DFT results

ωB97M-V/SMD//B3LYP-D4 predicts that the first transition state in the aqueous cleavage of the B-N bond of B(OH)2-NHB(NH2)2 (a cluster model of boron nitride) by OH⁻ (3 further explicit waters, etchant at 1 mol/L, associative path; at this point: B-O forms and H transfer) has a B-N Wiberg bond order (bond to the leaving group) of 0.89, a central B atomic charge (IAO) of 0.85 e, an intrinsic atomic orbital (IAO) charge of the departing nitrogen of -0.88 e and a Wiberg bond index of the forming B–O bond of 0.35.
ωB97M-V/SMD//B3LYP-D4 predicts that the second transition state in the aqueous cleavage of the B-N bond of B(OH)2-NHBH2 (a cluster model of boron nitride) by F⁻ (3 further explicit waters, etchant at 1 mol/L, associative path; at this point: B-N breaks and H transfer) has a B-N Wiberg bond order (bond to the leaving group) of 0.34, a central B atomic charge (IAO) of 0.97 e and an intrinsic atomic orbital (IAO) charge of the departing nitrogen of -0.79 e.
ωB97M-V/SMD//B3LYP-D4 predicts that the first intermediate in the aqueous cleavage of the B-N bond of B(OH)2-NHB(NH2)2 (a cluster model of boron nitride) by water (helped by H3PO4) (3 further explicit waters, etchant at 1 mol/L, associative path; at this point: adduct) has a B-N Wiberg bond order (bond to the leaving group) of 0.62, a central B atomic charge (IAO) of 0.89 e and an intrinsic atomic orbital (IAO) charge of the departing nitrogen of -0.73 e.
ωB97M-V/SMD//B3LYP-D4 gives the first transition state in the aqueous cleavage of the B-N bond of B(NH2)(OH)-NHB(NH2)2 (a cluster model of boron nitride) by HF2⁻ (3 further explicit waters, etchant at 1 mol/L, associative path; at this point: B-F forms) a B-N Wiberg bond order (bond to the leaving group) of 1.05, a central B atomic charge (IAO) of 0.84 e, an intrinsic atomic orbital (IAO) charge of the departing nitrogen of -0.84 e and a Wiberg bond index of the forming B–F bond of 0.18.
ωB97M-V/SMD//B3LYP-D4 predicts that the SiBN model cluster B(OH)$_{2}$-NHSiH$_{3}$ at the second transition state of its boron–nitrogen bond scission by H$_{3}$PO$_{4}$ in aqueous medium (3 further explicit waters, etchant at 1 mol/L, associative path; at this point: B-N breaks) has a B-N Wiberg bond order (bond to the leaving group) of 0.18, a central B atomic charge (IAO) of 0.92 e and an intrinsic atomic orbital (IAO) charge of the departing nitrogen of -0.97 e.
ωB97M-V/SMD//B3LYP-D4 gives the second intermediate in the aqueous cleavage of the B-N bond of B(OH)2-NHSiH3 (a cluster model of SiBN) by acid hydrolysis with H3O⁺ (3 further explicit waters, etchant at 1 mol/L, associative path; at this point: adduct) a B-N Wiberg bond order (bond to the leaving group) of 0.60, a central B atomic charge (IAO) of 0.87 e and an intrinsic atomic orbital (IAO) charge of the departing nitrogen of -0.84 e.
ωB97M-V/SMD//B3LYP-D4 gives the intermediate in the aqueous cleavage of the B-N bond of B(OH)2-NHBH2 (a cluster model of boron nitride) by water (3 further explicit waters, in pure water, associative path; at this point: adduct) a B-N Wiberg bond order (bond to the leaving group) of 0.78, a central B atomic charge (IAO) of 0.87 e and an intrinsic atomic orbital (IAO) charge of the departing nitrogen of -0.81 e.
ωB97M-V/SMD//B3LYP-D4 predicts that the third transition state in the aqueous cleavage of the B-N bond of B(OH)2-NHB(NH2)2 (a cluster model of boron nitride) by acid hydrolysis with H3O⁺ (3 further explicit waters, etchant at 1 mol/L, associative path; at this point: B-N breaks) has a B-N Wiberg bond order (bond to the leaving group) of 0.34, a central B atomic charge (IAO) of 0.90 e and an intrinsic atomic orbital (IAO) charge of the departing nitrogen of -0.77 e.
ωB97M-V/SMD//B3LYP-D4 predicts that the second intermediate in the aqueous cleavage of the B-N bond of B(NH2)(OH)-NHB(NH2)2 (a cluster model of boron nitride) by acid hydrolysis with H3O⁺ (3 further explicit waters, etchant at 1 mol/L, associative path; at this point: adduct) has a B-N Wiberg bond order (bond to the leaving group) of 0.81, a central B atomic charge (IAO) of 0.83 e and an intrinsic atomic orbital (IAO) charge of the departing nitrogen of -0.85 e.
ωB97M-V/SMD//B3LYP-D4 predicts that the intermediate in the aqueous cleavage of the B-N bond of B(OH)2-NHBH2 (a cluster model of boron nitride) by OH⁻ (3 further explicit waters, etchant at 1 mol/L, associative path; at this point: adduct) has a B-N Wiberg bond order (bond to the leaving group) of 0.76, a central B atomic charge (IAO) of 0.85 e and an intrinsic atomic orbital (IAO) charge of the departing nitrogen of -0.80 e.
ωB97M-V/SMD//B3LYP-D4 predicts that the third transition state in the aqueous cleavage of the B-N bond of B(NH2)(OH)-NHB(NH2)2 (a cluster model of boron nitride) by HF2⁻ (3 further explicit waters, etchant at 1 mol/L, associative path; at this point: H transfer) has a B-N Wiberg bond order (bond to the leaving group) of 0.60, a central B atomic charge (IAO) of 0.91 e and an intrinsic atomic orbital (IAO) charge of the departing nitrogen of -0.73 e.
ωB97M-V/SMD//B3LYP-D4 predicts that the third intermediate in the aqueous cleavage of the B-N bond of B(OH)2-NHBH2 (a cluster model of boron nitride) by H3PO4 (3 further explicit waters, etchant at 1 mol/L, associative path; at this point: adduct) has a B-N Wiberg bond order (bond to the leaving group) of 0.51, a central B atomic charge (IAO) of 0.87 e and an intrinsic atomic orbital (IAO) charge of the departing nitrogen of -0.75 e.